rock-salt GaN (Fm-3m): calculated and measured properties

Bulk modulus: calculated: LDA 249.9 GPa; MS2 246.5 GPa; vdW-DF2 139.8 GPa; PBEsol 231.7 GPa; GFN1-xTB (tight binding) 114.5 GPa; PET-OMAD-S (machine-learned potential) 246.6 GPa; PBE+D3 217.1 GPa; r2SCAN 244 GPa; PBE 207.8 GPa; HSEsol+SOC 265.2 GPa; SevenNet-0 (machine-learned potential) 244 GPa; SevenNet-l3i5 (machine-learned potential) 209.3 GPa; HSE06 250.6 GPa; PET-OMat-S (machine-learned potential) 208.8 GPa | expt.: 208 GPa (rock salt, high-pressure phase, bulk sample, high-pressure X-ray diffraction)